Computed values

r²SCAN predicts that a Ga atom (bonded to 4 O; 3.00 Å from the defect) at an O vacancy (charge 0; the missing O was bonded to 1 Ga and 2 Zn; nearest metals Ga at 1.4 Å, Zn at 1.8 Å, Zn at 1.9 Å, Ga at 2.9 Å and Ga at 3.0 Å) in a-InGaZnO₄ cooled at a rate of 3 × 10¹² K/s (remark: such values missed their lab check; a learned potential made the glass) has a ⁷¹Ga NMR quadrupolar coupling parameter C_Q of 20.2 MHz and a ηQ of 0.79.